Simulation summary

1. bare monoclinic HfO2(-111), surface Hf atom (bonded to 6 O and H; 1.4 Å below the adsorbate-free surface's top heavy atom; one of 3 alike) beside intact adsorbed Si2H6, coverage 0.76 per nm²: HSE06 ΔSCF on r2SCAN+rVV10 geometries (remark: its lab check passed, but had no case like this; at best metastable, as a reacted form is lower; less sure for a transition metal in a compound) EB(Hf 4f7/2) − EB(substrate Hf 4f7/2) 0.02 eV